Computed values

1. SrGeO3 in Pm-3m, (100) surface, ending in SrO over GeO2, from the bulk band edges: hybrid DFT (HSE06) electron affinity χ 2.3 eV
2. lanthanum(III) hypophosphite (La(H2PO2)3) in P-1, No. 2, (101) facet, top layer H (out of H2O), then PO, H, H, H, HO (out of H2O) and PO, from the bulk band edges: DFT (r2SCAN) electron affinity χ 1.1 eV